Simulation summary

According to PBEsol, IrBiS (iridium bismuth sulfide) (No. 29) has a lowest optical phonon at the zone centre (negative if imaginary) of 83.80 cm⁻¹.
According to MACE-MPA-0 (machine-learned potential), PdPt₃Se₈ (palladium platinum selenide) (No. 148) has a shear modulus (Hill average) of 29.14 GPa, a Young's modulus (Hill average) of 78.77 GPa, an elastic constant C11 of 123.5 GPa, an elastic constant C12 of 69.47 GPa, an elastic constant C13 of 70.24 GPa and an elastic constant C33 of 128.6 GPa.
At the r2SCAN+rVV10 level, the intermetallic Ba₂SrAg (010) surface (No. 62) (5.5-Å-thick slab) shows a computed band gap of 0.00 eV.
At the LAK level, neutral interstitial lanthanum (Laᵢ) in LaN₂ (lanthanum nitride) (No. 139) (La-rich case, periodic cell with 24 atoms) (remark: doubtful: it includes the strain energy of another functional's geometry) shows a defect formation energy of 6.18 eV.
At the PBEsol level, NbPtGe (niobium platinum germanide) (No. 11) shows a volume of 15.8 Å³ per atom.
At the r2SCAN+SOC level, Nb₄PdPt₃Ge₄ (niobium palladium platinum germanide) (No. 6) shows a computed band gap of 0.00 eV.
At the rMS-RPBEl level, a sheet of LaBrI₂ (No. 63) (1 ML) (remark: doubtful: it includes the strain energy of another functional's geometry) shows an energy of formation of -1.73 eV per atom.
At the PET-OMat-S (machine-learned potential) level, W substituting for Ge in hexagonal Mn3Ge (P63/mmc) (1 in 6) shows a substitution energy of 1.30 eV.
At the PBEsol0 level, niobium at the silicon position (Nb_Si) in wurtz-stannite Cu₂CdSiS₄ (1 in every 4 substituted) shows a computed widest gap near the Fermi level of 1.940 eV, a computed gap between filled and empty levels of 1.940 eV, a net spin moment of the cell of 1 μB and a largest spin moment on one atom of 0.710 μB. Experiment gives undoped Cu2CdSiS4 (orthorhombic, Pmn21) a band gap of 2.45 eV.
According to PBEsol, NaAlSnPbO₆ (No. 146) has a shear modulus (Hill average) of 70.20 GPa, a Young's modulus (Hill average) of 178.4 GPa, an elastic constant C11 of 244.6 GPa, an elastic constant C12 of 102.8 GPa, an elastic constant C13 of 70.85 GPa and an elastic constant C33 of 202.1 GPa.
At the r2SCAN level, ruthenium at the niobium position (Ru_Nb) in LiNbO₂ (lithium niobite) (No. 194) (1 in every 8 substituted) shows a substitution energy of 5.41 eV.
According to r2SCAN, intermetallic ZrCoNi₆ (No. 123) has a density of states within about 0.4 eV of the Fermi level of 0.828 states/eV per atom, a spin polarisation near the Fermi level of -67.25 %, a largest spin moment on one atom of 2.182 μB and an orbital moment of the most magnetic element of 0.075 μB.
According to PBEsol, CsTl₄I₅ (cesium thallium iodide) (No. 71) has a volume of 43.4 Å³ per atom.
According to LDA, a neutral C vacancy (site 2 of 3) in Zr6C5O (C2/m) (36-atom cell, from the pure elements) (remark: doubtful: it includes the strain energy of another functional's geometry) has a defect formation energy of 1.48 eV.
At the r2SCAN level, a neutral nitrogen vacancy (V_N) (next to 1 Al and 3 Ga) in Ga₂AlN₂P (No. 186) (calculated in a cell of 36 atoms) shows a mean outward shift of the defect site's first shell of neighbours of -0.019 Å and a largest shift of a host atom of 0.104 Å.
At the r2SCAN level, Sc₄As₃S (No. 65) shows a volume of 19.8 Å³ per atom.
According to r2SCAN, the intermetallic AgCuSn (110) surface (No. 216) (4.3-Å-thick slab) has a work function of 4.28 eV.
According to HSE06, the intermetallic Zr₈Sn (110) surface (No. 139) (13.6-Å-thick slab) has a work function of 3.83 eV.
At the HSE06 level, intermetallic Sc₆FeRu₈Sn₃ (No. 162) (widely separated impurity pair) shows a density of states within about 0.4 eV of the Fermi level of 0.380 states/eV per atom, a spin polarisation near the Fermi level of -3.27 %, a net spin moment of the cell of 5.327 μB and a largest spin moment on one atom of 3.164 μB.
According to r2SCAN, the (100) surface of PtIn5 (I4/mcm) (10.5 Å film) has a density of states within about 0.2 eV of the Fermi level of 0.482 states/eV per atom.
At the r2SCAN level, indium at the lead position (In_Pb) (site 2 of 3) in MgPb₃SnS₅ (magnesium lead tin sulfide) (No. 8) (1 in every 9 substituted) shows a lattice constant a of 13.74 Å, a lattice constant b of 4.047 Å, a lattice constant c of 10.17 Å, a mean distance from the doped site to its 6 nearest neighbours of 2.867 Å and a change in volume per atom of -1.295 %.
At the TM level, Hf₂Ir₂CoNiAl₂ (No. 115) shows a density of states within about 0.4 eV of the Fermi level of 0.440 states/eV per atom, a spin polarisation near the Fermi level of 28.20 % and a largest spin moment on one atom of 1.201 μB.
At the PBEsol level, Nb₂CoSi₂ (niobium cobalt silicide) (No. 12) shows a density of states within about 0.4 eV of the Fermi level of 0.567 states/eV per atom.
According to PBEsol, the MgBiS₂Br (100) surface (No. 12) (18.9-Å-thick slab) has an ionization potential of 5.23 eV.